Calculated properties

SrPt2ZnGe (I-4m2), (100) surface, 10.8 Å film by r2SCAN -> work function 3.85 eV
Cs2TiF4Cl2 (No. 12), (010)-oriented surface, 10.3 Å thick film by HISS+SOC -> electron affinity χ 3.24 eV
Mg4PdZn2 (No. 166), Pb-on-Mg substitution (7-fold site), site fraction 1/16 by r2SCAN -> D(E) averaged from about 0.4 eV below to about 0.4 eV above EF 0.317 states/eV per atom
Ga2Ge2O7 (No. 12) by r2SCAN -> calculated Eg 3.32 eV
Rh3Sn (No. 194), neutral Sn-on-Rh antisite, 24-site supercell, μ_Sn at the Sn-rich limit by SOGGA (remark: doubtful: it includes the strain energy of another functional's geometry) -> defect formation enthalpy ΔHf -0.71 eV
Zr4PdPt3In8 (No. 139) by HSE06 -> calculated Eg 0.00 eV
Cu4Si2Te5Se (No. 1) by revPBE0 -> calculated Eg 1.61 eV
Y4Pd3Cu (Pmm2), neutral Pd-on-Cu antisite, 32-atom cell, from the pure elements by PBEsol -> defect formation enthalpy ΔHf -1.28 eV
FeCoNi2 (No. 164) by optB88-vdW (remark: doubtful: it includes the strain energy of another functional's geometry) -> formation energy per atom 0.01 eV atom⁻¹
InGa4PN3Sb (No. 8) by optPBE-vdW (remark: doubtful: it includes the strain energy of another functional's geometry) -> excess enthalpy over a mechanical mixture of Cm InGa4P4Sb and Cm InGa4N4Sb 64.67 meV atom⁻¹
La2PdIn2 (C2/m), (110) surface, 11.2 Å film by optPBE-vdW (remark: doubtful: it includes the strain energy of another functional's geometry) -> γ_surf 0.95 J/m²
La2YIn3Se4S2 (No. 2) by sX-LDA -> calculated Eg 1.37 eV